Cu2SiSe4 in I-42m by GGA-PBEsol -> bulk modulus B_0 42 GPa
NbFe4B2 in Cmmm by GGA-PBEsol -> bulk modulus B_0 313 GPa
TaNb3Au2 in Imma by PET-MAD-S 1.6 (machine-learned potential) -> bulk modulus B_0 148 GPa
Hf3Zr2S5Se5 in Cm by PET-OMAD-S+D3(BJ) (machine-learned potential) -> bulk modulus B_0 45 GPa